| compound | symmetry | system | method | remark | result |
|---|---|---|---|---|---|
| As1 In2 Pt8 | P4/mmm | cell and coordinates from the r²SCAN meta-GGA | r2SCAN + SOC | - | product ρλ of resistivity and mean free path (constant mean free path, along a) 22.4 ×10⁻¹⁶ Ω m²; product ρλ of resistivity and mean free path (constant mean free path, along c) 42.3 ×10⁻¹⁶ Ω m²; product ρλ of resistivity and mean free path (constant mean free path, from the conductivity's mean over directions) 26.6 ×10⁻¹⁶ Ω m² |
| α-HfSb2 | - | relaxed using the r2SCAN functional, c the shortest axis and b the longest | r2SCAN meta-GGA | - | product ρλ of resistivity and mean free path (constant mean free path, along a) 134 ×10⁻¹⁶ Ω m²; product ρλ of resistivity and mean free path (constant mean free path, along b) 62.9 ×10⁻¹⁶ Ω m²; product ρλ of resistivity and mean free path (constant mean free path, along c) 78.0 ×10⁻¹⁶ Ω m²; product ρλ of resistivity and mean free path (constant mean free path, from the conductivity's mean over directions) 82.9 ×10⁻¹⁶ Ω m² |
| Au1 Ba1 | Pnma | crystal structure from r²SCAN, cell edges b, c, a in order of increasing length | r2SCAN + SOC | - | product ρλ of resistivity and mean free path (constant mean free path, along a) 36.7 ×10⁻¹⁶ Ω m²; product ρλ of resistivity and mean free path (constant mean free path, along b) 25.3 ×10⁻¹⁶ Ω m²; product ρλ of resistivity and mean free path (constant mean free path, along c) 34.8 ×10⁻¹⁶ Ω m²; product ρλ of resistivity and mean free path (constant mean free path, from the conductivity's mean over directions) 31.4 ×10⁻¹⁶ Ω m² |
| NiRhP | P-62m | r2SCAN structure | DFT (PBEsol) | - | product ρλ of resistivity and mean free path (constant mean free path, along a) 17.7 ×10⁻¹⁶ Ω m²; product ρλ of resistivity and mean free path (constant mean free path, along c) 17.8 ×10⁻¹⁶ Ω m²; product ρλ of resistivity and mean free path (constant mean free path, from the conductivity's mean over directions) 17.7 ×10⁻¹⁶ Ω m² |
| L21 Ni2VAl | - | cell and coordinates from the r²SCAN meta-GGA | DFT (PBEsol) | the lattice has imaginary phonons at 295 K in one or more functionals | product ρλ of resistivity and mean free path (constant mean free path) 10.3 ×10⁻¹⁶ Ω m² |
| hexagonal TaSi2 | - | - | r2SCAN + SOC | not checked against measurements | product ρλ of resistivity and mean free path (constant mean free path, along a) 19.5 ×10⁻¹⁶ Ω m²; product ρλ of resistivity and mean free path (constant mean free path, along c) 21.2 ×10⁻¹⁶ Ω m²; product ρλ of resistivity and mean free path (constant mean free path, averaged over directions) 20.0 ×10⁻¹⁶ Ω m² |
| Li2La2Ge3 | Cmcm | r2SCAN structure, axes a < c < b | DFT (PBEsol) | - | product ρλ of resistivity and mean free path (constant mean free path, along a) 52.2 ×10⁻¹⁶ Ω m²; product ρλ of resistivity and mean free path (constant mean free path, along b) 137 ×10⁻¹⁶ Ω m²; product ρλ of resistivity and mean free path (constant mean free path, along c) 54.5 ×10⁻¹⁶ Ω m²; product ρλ of resistivity and mean free path (constant mean free path, from the conductivity's mean over directions) 66.9 ×10⁻¹⁶ Ω m² |
| Ge1 Lu1 Pt1 | Pnma | geometry optimized at the r²SCAN level, axis convention b < a < c | r2SCAN meta-GGA | - | product ρλ of resistivity and mean free path (constant mean free path, along a) 20.8 ×10⁻¹⁶ Ω m²; product ρλ of resistivity and mean free path (constant mean free path, along b) 11.6 ×10⁻¹⁶ Ω m²; product ρλ of resistivity and mean free path (constant mean free path, along c) 26.0 ×10⁻¹⁶ Ω m²; product ρλ of resistivity and mean free path (constant mean free path, from the conductivity's mean over directions) 17.4 ×10⁻¹⁶ Ω m² |
| CsCl-type LuPd | Pm-3m | - | r2SCAN meta-GGA | not checked against measurements | product ρλ of resistivity and mean free path (constant mean free path) 8.41 ×10⁻¹⁶ Ω m² |
| Ag1 Cu4 Zr1 | F-43m | cell and coordinates from the r²SCAN meta-GGA | LAK | - | product ρλ of resistivity and mean free path (constant mean free path) 11.8 ×10⁻¹⁶ Ω m² |
| PbNbS2 | P63/mmc | r2SCAN structure | LAK | - | product ρλ of resistivity and mean free path (constant mean free path, along a) 18.6 ×10⁻¹⁶ Ω m²; product ρλ of resistivity and mean free path (constant mean free path, along c) 52.8 ×10⁻¹⁶ Ω m²; product ρλ of resistivity and mean free path (constant mean free path, from the conductivity's mean over directions) 23.7 ×10⁻¹⁶ Ω m² |
| fluorite-type AuGa2 | - | cell and coordinates from the r²SCAN meta-GGA | LAK | - | product ρλ of resistivity and mean free path (constant mean free path) 10.9 ×10⁻¹⁶ Ω m² |
| alpha-AuSe | C2/m | r2SCAN structure, axes b < c < a | HSE06 hybrid DFT | without dispersion, so weakly bound layers or chains may lie too far apart; its Fermi surface is small, so slight doping could change this greatly | product ρλ of resistivity and mean free path (constant mean free path, from the conductivity's mean over directions) 248 ×10⁻¹⁶ Ω m² |
| PdH | Fm-3m | r2SCAN structure | HSE06 hybrid DFT | the lattice has imaginary phonons at 295 K in one or more functionals | product ρλ of resistivity and mean free path (constant mean free path) 9.00 ×10⁻¹⁶ Ω m² |
| Bi1 In2 | P63/mmc | cell and coordinates from the r²SCAN meta-GGA | HSE06 hybrid DFT | without dispersion, so weakly bound layers or chains may lie too far apart | product ρλ of resistivity and mean free path (constant mean free path, along a) 13.6 ×10⁻¹⁶ Ω m²; product ρλ of resistivity and mean free path (constant mean free path, along c) 13.2 ×10⁻¹⁶ Ω m²; product ρλ of resistivity and mean free path (constant mean free path, from the conductivity's mean over directions) 13.5 ×10⁻¹⁶ Ω m² |
| hcp Ru | P63/mmc | cell and coordinates from the r²SCAN meta-GGA | r2SCAN meta-GGA | - | product ρλ of resistivity and mean free path (constant mean free path, along a) 5.15 ×10⁻¹⁶ Ω m²; product ρλ of resistivity and mean free path (constant mean free path, along c) 3.79 ×10⁻¹⁶ Ω m²; product ρλ of resistivity and mean free path (constant mean free path, from the conductivity's mean over directions) 4.60 ×10⁻¹⁶ Ω m² |